First-principles data

crystal & method & distance between the Sn and Cl atoms of the reacting bond in the first reactant [Å] & Mayer bond order in reactant 1 of the Sn–Cl bond involved in the reaction & atomic charge of Sn in the first reactant from Hirshfeld population analysis [e] & d(Ge–H) of the reacting bond in the second reactant [Å] & Ge–H Mayer bond order in the second reactant (reacting bond) & q(Ge) (Hirshfeld, second reactant) [e] \\
\hline
gas-phase formation of SnHCl and GeH3Cl from SnCl2 and GeH4 via ligand exchange & ωB97X-D3(BJ) & 2.35 & 1.01 & 0.49 & 1.53 & 0.96 & 0.24 \\